Calculated properties

Al₂Pd(110) surface in #225, 14.6 Å thick film; HSE06 (remark: doubtful: it includes the strain energy of another functional's geometry); specific surface energy: 1.36 J m-2